Computed values

Within GAM, InIr₂Ti (space group Fm3̄m) is found to have a DOS within ~0.2 eV of EF of 1.244 states/eV per atom and an average Fermi velocity of 2.040 10⁵ m/s.

Within r2SCAN+rVV10, TiW2NbC2 (space group Pm) (on the lattice of TiTa2NbC2) is found to have a DOS within ~0.2 eV of EF of 0.377 states/eV per atom.